Computed values

1. gallium(III) arsenide (GaAs) in F-43m, H interstitial at the (111) intrinsic stacking fault, net charge +1, measured from its minimum-energy bulk position on whichever side of the polar fault is lower in energy: r²SCAN (VASP) (remark: not checked against measurements; uncertain by about 0.005 eV from the potential step across the fault) site energy (0.0 Å from the fault's middle, beside 1 As) -0.020 eV, site energy (1.2 Å from the fault's middle towards the anion face, beside 1 As) 0.370 eV, site energy (1.6 Å from the fault's middle towards the anion face, beside 1 As) -0.035 eV, site energy (1.7 Å from the fault's middle towards the cation face, beside 1 As) -0.051 eV, site energy (3.2 Å from the fault's middle towards the cation face, beside 1 As) -0.004 eV, site energy (3.3 Å from the fault's middle towards the anion face, beside 1 As) -0.012 eV
2. germanium (Ge) in Fd-3m, Te substituting for Ge at an extrinsic stacking fault (ESF) on (111), defect charge 0, its bulk site taken as zero: r²SCAN (VASP) (remark: not checked against measurements; the reference site may not be converged; a lower structure may be missing) site energy (1.2 Å from the fault's middle, in cubic stacking) -0.239 eV, site energy (2.0 Å from the fault's middle, in hexagonal stacking) -0.184 eV, site energy (4.5 Å from the fault's middle, in hexagonal stacking) -0.146 eV, site energy (5.3 Å from the fault's middle, in cubic stacking) -0.240 eV, site energy (8.6 Å from the fault's middle, in cubic stacking) -0.064 eV
3. silicon carbide (SiC) in P6<sub>3</sub>mc, B_Si substitutional defect at a (0001) double Shockley SF (DSSF) with (6,2) stacking, polytype 4H, Zhdanov indices listed towards the silicon face, defect charge -1, with respect to its bulk h site on whichever side of the polar fault is lower in energy: r²SCAN (VASP) (remark: not checked against measurements; uncertain by about 0.01 eV from the potential step across the fault) site energy (0.9 Å from the fault's middle towards the anion face, in cubic stacking) 0.178 eV, site energy (1.6 Å from the fault's middle towards the cation face, in cubic stacking) 0.114 eV, site energy (3.5 Å from the fault's middle towards the anion face, in cubic stacking) 0.239 eV, site energy (4.1 Å from the fault's middle towards the cation face, in cubic stacking) 0.051 eV, site energy (14.2 Å from the fault's middle towards the cation face, in cubic stacking) 0.038 eV